yttrium gallium garnet (Ga5Y3O12) by PBE0 => Debye temp. 581 K [expt.: Debye temperature 584.5 K (garnet)]
chalcopyrite SnZnP2 by B3LYP (remark: of the electrons alone, at long wavelengths) => refractive index n 3.17, birefringence δ 0.0184